First-principles data

Ag3F7Ru (No. 8) / r2SCAN shifted to the HSE06 gap / calculated absorption edge offset above Eg 0.02 eV / threshold energy for direct absorption of 10 per micrometer 3.51 eV / absorption coefficient at 589 nm from direct transitions 0.00 per μm / limiting efficiency of a 0.5-micrometre-thick solar cell based on the direct absorption spectrum 9.4 %
HfPu3S8Tl3 (No. 166) / r2SCAN+rVV10 shifted to the HSE06 gap / calculated absorption edge offset above Eg 0.00 eV / threshold energy for direct absorption of 10 per micrometer 2.53 eV / absorption coefficient at 589 nm from direct transitions 3.6 per μm / limiting efficiency of a 0.5-micrometre-thick solar cell based on the direct absorption spectrum 21.6 %